Computed values

Calculations on YBi2ScO8 [#15] with r²SCAN yield a V/N of 13.0 A^3/atom.
With GGA-PBEsol, we obtain for Sc10Zr5Ru10Ag9Si [#79] a magnetization M of 0.00 Bohr magnetons per atom.
With r2SCAN+U, we obtain for KCo2O4 [#59] a crystallographic density D_x of 4.27 g/cm³.
With r²SCAN, we obtain for VW8 [#139] an E_form of -0.05 eV/atom.
Calculations on the In4SbAsP2 (110) surface [#82] with r2SCAN+rVV10 yield a surface energy of 0.71 J m⁻².
Calculations on interstitial He in ScZrRuCu [P4/nmm] with r²SCAN yield a net cell magnetic moment change ΔM for one added He atom of 0.00 μB.
Calculations on ZnSb2O4 [#62] with r2SCAN+rVV10, with faces that a learned potential relaxed and DFT didn't yield an E_f (5 nm NP, from slabs relaxed by MLIP, not DFT) of -1.418 eV/atom.
With r2SCANh, we obtain for Bi8Ga15IrO36 [#3] a computed E_g (with SOC) of 1.92 eV, a crystallographic density D_x of 7.42 g/cm³ and an E_hull (compound itself excluded from the hull) of 7 meV/atom.